We ran DFT-PBE on In₂GaTe₃ (Immm) and found that its DOS within ~0.2 eV of EF is 0.443 states/eV per atom.

We ran optB88-vdW on a (100) slab of MnP-type rhodium germanide (slab thickness = 5.7 Å) (remark: doubtful) and found that its DOS within ~0.2 eV of EF is 0.647 states/eV per atom.

When AlTaO₄ (aluminium tantalate) (Cmmm) is calculated with DFT-r2SCAN, the calculated largest gap near EF is 2.329 eV and the calculated energy of the lowest unoccupied state relative to the highest occupied state is 2.329 eV.

We ran LAK on a sheet of AgBiCl4 and found that its IP is 6.50 eV.

When a (001) slab of MnFe₂ (Fmmm) (slab thickness = 17.8 Å) is calculated with DFT-PBE, the work function is 4.58 eV.

We ran DFT-PBEsol on Ga₂BiSb (P4mm) and found that its DOS within ~0.4 eV of EF is 0.331 states/eV per atom and its enthalpy of mixing ΔH_mix from the P4/nmm end members GaBi and GaSb is 1.198 meV per atom.

When Ta_{Ru} in KLaRu₂O₆ (Amm2) (on 1 of 6 sublattice sites) is calculated with DFT-PBEsol (remark: doubtful: the moment doesn't fit the electron count, so bands are partly filled on this k-mesh), the total spin magnetic moment of the cell is 1.667 μ_B and the largest on-site spin moment is 0.890 μ_B.

We ran DFT-r2SCAN on GeSiO4 (P-421m) and found that its calculated band gap Eg is 3.36 eV.